Calculated properties

Compound & Symmetry & Theory & Result \\
\hline
AsFeNi & P4/nmm, No. 129 & r²SCAN & unscreened plasma energy of free electrons 5.67 eV; least unscreened plasma energy over polarisations 4.55 eV; lowest plasmon 18.90 eV; sunlight absorbed by an opaque piece 41 %; daylight through a 10 nm film 24 %; width of hyperbolic range 0.00 eV \\
Cu2PSe4 & I-42m, No. 121 & r²SCAN & unscreened plasma energy of free electrons 2.40 eV; lowest plasmon 18.37 eV; sunlight absorbed by an opaque piece 72 %; daylight through a 10 nm film 66 %; width of hyperbolic range 0.00 eV; mean interband ε2 from 800 to 2500 nm 3.9 \\
PdPt2Zn8 & Immm, No. 71 & r²SCAN & unscreened plasma energy of free electrons 6.18 eV; least unscreened plasma energy over polarisations 5.02 eV; lowest plasmon 13.61 eV; plasmonic quality −ε1/ε2 at 633 nm 1.0; sunlight absorbed by an opaque piece 29 %; daylight through a 10 nm film 32 % \\
La2Ni3PtSi4 & P-4m2, No. 115 & r²SCAN & unscreened plasma energy of free electrons 4.29 eV; least unscreened plasma energy over polarisations 3.10 eV; lowest plasmon 15.65 eV; sunlight absorbed by an opaque piece 45 %; daylight through a 10 nm film 31 %; width of hyperbolic range 0.00 eV \\
Ge2LaPd5Y & P4/mmm, No. 123 & r²SCAN & unscreened plasma energy of free electrons 3.58 eV; least unscreened plasma energy over polarisations 3.44 eV; lowest plasmon 12.83 eV; plasmonic quality −ε1/ε2 at 633 nm 0.10; sunlight absorbed by an opaque piece 43 %; daylight through a 10 nm film 22 % \\
ordered MgRuSn0.5Ge0.5 & P4mm, No. 99 & r²SCAN & unscreened plasma energy of free electrons 2.59 eV; least unscreened plasma energy over polarisations 1.07 eV; lowest plasmon 17.66 eV; plasmonic quality −ε1/ε2 at 633 nm 0.04; sunlight absorbed by an opaque piece 49 %; daylight through a 10 nm film 28 % \\
L12 Rh3Zr & Pm-3m, No. 221 & r²SCAN & unscreened plasma energy of free electrons 6.11 eV; lowest plasmon 10.02 eV; plasmonic quality −ε1/ε2 at 633 nm 0.49; sunlight absorbed by an opaque piece 36 %; daylight through a 10 nm film 26 %; mean interband ε2 from 800 to 2500 nm 42 \\
C3OSc8 & R-3m, No. 166 & r²SCAN & unscreened plasma energy of free electrons 2.87 eV; least unscreened plasma energy over polarisations 1.50 eV; lowest plasmon 12.50 eV; plasmonic quality −ε1/ε2 at 633 nm 0.00; sunlight absorbed by an opaque piece 57 %; daylight through a 10 nm film 50 % \\
InNb3Rh4 & Pmma, No. 51 & r²SCAN & unscreened plasma energy of free electrons 3.02 eV; least unscreened plasma energy over polarisations 2.65 eV; lowest plasmon 12.55 eV; plasmonic quality −ε1/ε2 at 633 nm 0.04; sunlight absorbed by an opaque piece 37 %; daylight through a 10 nm film 17 % \\
PtRh2V & Ama2, No. 40 & r²SCAN & unscreened plasma energy of free electrons 3.91 eV; least unscreened plasma energy over polarisations 3.84 eV; lowest plasmon 10.11 eV; sunlight absorbed by an opaque piece 31 %; daylight through a 10 nm film 6 %; width of hyperbolic range 0.00 eV \\
Ga4Yb & I4/mmm, No. 139 & r²SCAN & unscreened plasma energy of free electrons 4.42 eV; least unscreened plasma energy over polarisations 2.64 eV; lowest plasmon 13.65 eV; sunlight absorbed by an opaque piece 36 %; daylight through a 10 nm film 15 %; width of hyperbolic range 0.00 eV \\
TiPd2Zn & Fm-3m & r²SCAN & unscreened plasma energy of free electrons 4.49 eV; lowest plasmon 12.06 eV; plasmonic quality −ε1/ε2 at 633 nm 0.02; sunlight absorbed by an opaque piece 43 %; daylight through a 10 nm film 28 %; mean interband ε2 from 800 to 2500 nm 34 \\